Computed values

ScCu2 (space group I4/mmm) / DFT-PBE / heat of formation: -0.27 eV atom⁻¹